{"formula": "[Cu(C4H4NO2)(H2O)]⁰(aq)", "case": "linear, singlet, ligand bound by 1 amide N; ligand, in any protonation state: succinimidate", "xc": "ωB97M-V/SMD//B3LYP-D4 with no outer waters", "Wiberg bond order from Cu to the ligand's amide N": 0.32, "WBI(Cu–OH₂)": 0.18}